Computed values

r2SCAN predicts that Os3Be17 (space group Im-3) has a volume of 9.1 Å³ per atom.
r2SCAN gives rhombohedral AmIrH6 (space group R-3m, rhombohedral) a volume of 8.8 Å³ per atom.
r2SCAN+rVV10 predicts that Rb3NaSc2Cl9 (space group P-3m1) has a volume of 26.9 Å³ per atom.
r2SCAN predicts that Cu6GeTaS8 (space group P63mc) has a volume of 18.9 Å³ per atom.
r2SCAN predicts that NbCoRbSe<sub>3</sub> (space group P2<sub>1</sub>/m) has a volume of 24.5 Å³ per atom.
r2SCAN gives Au<sub>2</sub>YLa (space group P4/mmm) a volume of 24.8 Å³ per atom.
r2SCAN+rVV10 predicts that In<sub>2</sub>CdF<sub>4</sub> (space group I4/mmm) has a volume of 16.2 Å³ per atom.
r2SCAN predicts that AlV<sub>3</sub>Nb<sub>2</sub> (space group P6<sub>3</sub>/mmc) has a volume of 15.2 Å³ per atom.
r2SCAN+rVV10 gives Np<sub>3</sub>Pb<sub>2</sub>S<sub>8</sub> (space group C2/m) a volume of 28.3 Å³ per atom.
r2SCAN+U predicts that Mn<sub>3</sub>AcRa<sub>4</sub>O<sub>12</sub> (space group R-3m) has a volume of 15.5 Å³ per atom.
r2SCAN+rVV10 predicts that C6H17GeN3S3 (space group P-1) has a volume of 9.6 Å³ per atom.
r2SCAN predicts that Sr2MgIr3Sn4 (space group P-4m2) has a volume of 23.1 Å³ per atom.
r2SCAN+rVV10 gives KPdPaTe3 (space group Cmcm) a volume of 30.6 Å³ per atom.
r2SCAN+rVV10 gives NaI<sub>2</sub> (space group C2/c) a volume of 36.7 Å³ per atom.
r2SCAN predicts that YZrIn6 (space group P4/mmm) has a volume of 23.4 Å³ per atom.
r2SCAN predicts that Zn<sub>2</sub>NiSc<sub>3</sub> (space group P4/mmm) has a volume of 17.5 Å³ per atom.